Computed values

Crystal; Method; Remark; Valence offset (film less substrate) [eV]; Conduction offset (film less substrate) [eV]
P4/nmm ThOSe(001) on P-3m1 La2O2S(01-11); r²SCAN+rVV10 with HSE06 band edges; -; 0.860; -1.91
rhombohedral RbNdS2(0001)/trigonal HfS2(0001) interface; r²SCAN+rVV10 with HSE06 band edges; 4f levels left out; 1.33; 2.55
rhombohedral RbErO2(0001)/CaFe2O4-type SrY2O4(100) interface; r²SCAN+rVV10 with HSE06 band edges; 4f levels left out; 0.109; -0.103
4H SiC(11-20)/orthorhombic GeAsSe(001) interface; r²SCAN+rVV10 with HSE06 band edges; -; 0.187; 1.05
TiO2(112) (I41/amd)/tetragonal InGaP2(112) [zincblende (110)] interface; r²SCAN+rVV10 with HSE06 band edges; -; -2.40; -0.592
cubic Ar(100)/ferroelectric orthorhombic ZrO2(100) interface; r²SCAN+rVV10 with HSE06 band edges; -; -2.83; 2.08
rhombohedral KErS2(10-11)/tetragonal CuGaS2(110) interface; r²SCAN+rVV10 with HSE06 band edges; 4f levels left out; -0.443; 0.572
tetragonal MgSiAs2(110)/monoclinic MgMoO4(110) interface; r²SCAN+rVV10 with HSE06 band edges; -; 3.86; 0.501
rhombohedral BiI3(01-12)/cubic InP(111)A interface, fit 2; r²SCAN+rVV10 with HSE06 band edges; -; -0.760; -0.140
tetragonal AgInS2(110)/cubic InSb(110) interface; r²SCAN+rVV10 with HSE06 band edges; -; -1.23; 0.00208
pyrochlore La2Zr2O7(110)/cubic ScNiBi(110) interface; r²SCAN+rVV10 with HSE06 band edges; -; -4.21; 1.14
Fm-3m NaF(100) on R-3m BaSiF6(10-10); r²SCAN+rVV10 with HSE06 band edges; -; 1.09; -0.394
tetragonal AlInP2(100) [zincblende (110)]/tetragonal Cs2HgO2(001) interface, fit 3; r²SCAN+rVV10 with HSE06 band edges; -; -1.17; -2.39
defect chalcopyrite ZnIn2Se4(100)/cubic KMgF3(100) interface; r²SCAN+rVV10 with HSE06 band edges; -; 2.41; -5.57
orthorhombic Ta3N5(001)/tetragonal BaMoO4(101) interface; r²SCAN+rVV10 with HSE06 band edges; -; 3.71; 0.424
hexagonal CdSe(11-20)/tetragonal CuGaSe2(101) interface; r²SCAN+rVV10 with HSE06 band edges; -; -0.650; -0.556